Simulation summary

## ordered Hg0.5Zn0.5S in #160
AM05 results
computed band-gap energy: 0.6 eV

## fluorite-type PtAl2 in Fm-3m, +2% biaxial strain in the (001) plane, other dimensions held
DFT-PBE results
remark: without LO-TO splitting
highest optical phonon frequency at Γ: 275 cm^-1